Simulation summary

According to ωB97M-V//r2SCAN+rVV10, the reaction AsH3 → AsH2* + H* (with the H going to the surface's O, opening one of the surface's Si-O bonds) on amorphous SiO₂ with 4.1 OH/nm² (supercell area of 1.45 nm²) (remark: not checked against measurements; one patch of a glass that a learned potential made; the slab has a lower form) has a reaction energy to the adsorbed products, relative to the separated reactants of 0.65 eV.